Simulation summary

Task: estimate the TPSSh result for the nickel lead hydride NiPbH6 in R-3m ((10-10) in-plane biaxial strain of +1.2%).
Answer: calculated minimum direct band gap 3.109 eV

Task: estimate the GGA-PBEsol result for As2Ga3InP2 in Cm.
Answer: calculated minimum direct band gap 0.669 eV

Q: What does HSE give for As6CdGe4Sb2Zn3 in P1?
A: The calculated minimum direct band gap is 0.647 eV.

Task: estimate the mBJ result for BiCs4O5Sb in Cm.
Answer: calculated minimum direct band gap 3.744 eV

Task: estimate the r²SCAN result for rock-salt CdO ((001) in-plane biaxial strain of -2%) (remark: doubtful: the gap is so narrow that the bands may be crossed or inverted).
Answer: calculated minimum direct band gap 1.495 eV
Experimentally, CdO (Fm-3m) has a smallest direct gap of 2.29 eV (polycrystal, optical, degenerate n-type, annealed at 1000 C, Burstein-shifted, photocurrent spectroscopy).

Task: estimate the HSE result for SnGeSi4 in P-3m1 (remark: doubtful).
Answer: calculated minimum direct band gap 0.597 eV

Q: What does GW (G0W0@HSE06) give for CuGaSnSe4 in I-4?
A: The calculated minimum direct band gap is 1.711 eV.

Task: estimate the HSE result for AgAuK2P2Rb2 in Pm ((010) in-plane biaxial strain of -1.5%).
Answer: calculated minimum direct band gap 1.693 eV, energy relative to the unstrained structure 1.991 meV atom⁻¹ and half-trace of the in-plane stress tensor (compression negative) -0.698 GPa

Task: estimate the GGA-PBEsol result for SrCaPt2O6 in C2/m.
Answer: calculated minimum direct band gap 1.052 eV

Q: What does SCAN give for Cs3RbF4 in Im-3m?
A: The calculated minimum direct band gap is 6.931 eV.

Task: estimate the r²SCAN+D4 result for C2N2 in Pbca ((001) in-plane biaxial strain of +1%).
Answer: calculated minimum direct band gap 5.162 eV

Q: What does HSEsol give for AgSSbSe in R3m?
A: The calculated minimum direct band gap is 1.253 eV and the reciprocal of the direction-averaged inverse hole effective mass is 0.236 mₑ.

Q: What does PBE0 give for ScGa2AlN4 in Pm (at 4 GPa)?
A: The calculated minimum direct band gap is 4.880 eV.

Task: estimate the GW (G0W0@r²SCAN) result for HgF in I4/mmm (at 1 GPa).
Answer: calculated minimum direct band gap 4.146 eV

Task: estimate the vdW-DF-C09 result for alpha-NbO2 in I4_1/a.
Answer: calculated minimum direct band gap 0.518 eV

Q: What does HSE06@PBE give for the zinc indium aluminum oxide Zn4InAlO7 in P6_3/mmc (ε_[1-100] = -1.6%, uniaxial)?
A: The calculated minimum direct band gap is 3.058 eV.

Q: What does HSE give for MgCd3SSe3 in P3m1?
A: The calculated minimum direct band gap is 2.055 eV.

Q: What does GW (G0W0@HSE06) give for Al4BaSe4SrTe4 in C222?
A: The calculated minimum direct band gap is 4.025 eV and the 50th-percentile optical transition energy is 6.808 eV.

Task: estimate the MS2 result for bcc F6S in Im-3m (P = 8 GPa).
Answer: calculated minimum direct band gap 7.860 eV

Q: What does HSE give for K2SrPbI6 in Fm-3m (on the lattice of K2CaPbI6)?
A: The calculated minimum direct band gap is 3.915 eV and the reciprocal of the direction-averaged inverse hole effective mass is 0.756 mₑ.

Task: estimate the GW (G0W0@PBEsol) result for ordered Ba0.25Sr0.75O2 in Pmm2 (shear strain of +2.25% between the [001] and [100] directions).
Answer: calculated minimum direct band gap 5.276 eV and 50th-percentile optical transition energy 12.25 eV

Task: estimate the DFT-LDA result for ordered Sc0.75In0.25N in Pm-3m ((001) in-plane biaxial strain of +2%).
Answer: calculated minimum direct band gap 0.558 eV

Q: What does B3PW91 give for trirutile Bi2MgO6 (ε_[110] = +3%, uniaxial)?
A: The calculated minimum direct band gap is 1.260 eV.
Experiment gives Bi2MgO6 (P42/mnm) a band gap of 1.8 eV (approximate, n-type conducting).

Task: estimate the HSE06+D3 result for GeSSe in Ima2 (on the lattice of SiSSe).
Answer: calculated minimum direct band gap 2.870 eV and reciprocal of the direction-averaged inverse hole effective mass 2.189 mₑ